Simulation summary

[r2SCAN+rVV10] clean anatase TiO2 (001) slab, etch step CH3Cl(g) → CH3 (on 1 O) + Cl (on 1 Ti) (CH3Cl breaking its C-Cl bond), cell area 1.28 nm²: ZPE(TS) − ZPE(adsorbed state) = -0.02 eV, ZPE(TS) − ZPE(separated reactants) = 0.02 eV, ZPVE correction to the adsorption energy before reaction = 0.04 eV, change in zero-point energy from the separated reactants to the product = 0.04 eV
[ωB97M-V/SMD//B3LYP-D4] aqueous oxidation of the Si-Si bond of SiH3-SiH3 (a cluster model of silicon) by peracetic acid with HF, 3 extra explicit H2O, preassociated etchant at 1 mol/L, concerted oxidation (remark: this method missed its lab check; the change with temperature is unreliable): Gibbs free energy barrier at 80 °C (largest rise from the reactants or any preceding minimum) = 130.0 kJ/mol, log10 k (Eyring, per bond, k in s⁻¹, 80 °C, 1 M preassociated etchant) = -6.4